| Compound | System | Functional | Remark | Result |
|---|---|---|---|---|
| hcp Ru(0001) / 3.5 O atoms per nm² / fcc Rh(111) junction | bottom-up layer order, up to 0.3% applied strain, close-packed rows parallel | DFT (r2SCAN) | this method missed its lab check; an idealized interface; the parted faces rebuild; it has moments that may be an artifact; a lower structure may exist | lowest work of separation over all cuts 3.31 J/m^2 |
| ZrN (B1) Σ17[001](410) STGB | - | DFT (r2SCAN) | not checked against measurements | interfacial work of separation 1.66 J/m^2 |
| Σ9 (221)[1-10] symmetric tilt grain boundary in CsCl-type IrAl | - | DFT-PBEsol | not checked against measurements | interfacial work of separation 3.56 J/m^2 |
| Σ83 (119)[1-10] symmetric tilt grain boundary in rock-salt TiN | - | DFT (r2SCAN) | not checked against measurements | interfacial work of separation 1.55 J/m^2 |
| Σ3 (55-1)/(117)[1-10] asymmetric tilt grain boundary in fluorite CoSi2 | - | RPBE | not checked against measurements; may include another fault beside the boundary; a lower structure may exist; may depend on the cell's size | interfacial work of separation 2.55 J/m^2 |
| Σ3 (110) twist grain boundary in diamond-cubic C | - | DFT-PBEsol | not checked against measurements | interfacial work of separation 7.17 J/m^2 |
| Σ57 [1-10](774) symmetric tilt GB in body-centered cubic tungsten | - | DFT (r2SCAN) | not checked against measurements | interfacial work of separation 4.86 J/m^2 |
| the Σ5 (430)/(100)[001] asymmetric tilt grain boundary in bcc Ta | - | DFT (r2SCAN) | not checked against measurements | interfacial work of separation 3.88 J/m^2 |
| [1-100]-tilt (11-25) symmetric grain boundary in hexagonal close-packed osmium | - | DFT-PBEsol | not checked against measurements | interfacial work of separation 5.88 J/m^2 |
| Σ51 (772)[1-10] symmetric tilt grain boundary in bcc Nb | - | RPBE | not checked against measurements; may depend on the cell's size | interfacial work of separation 3.20 J/m^2 |
| asymmetric Σ9[1-10](5 5 11)/(1 1 13) tilt GB of an fcc Ir bicrystal | - | RPBE | not checked against measurements | interfacial work of separation 3.91 J/m^2 |
| Σ75 (7-51)[11-2] symmetric tilt grain boundary in diamond-cubic Ge | - | hybrid DFT (HSE06) | not checked against measurements | interfacial work of separation 2.00 J/m^2 |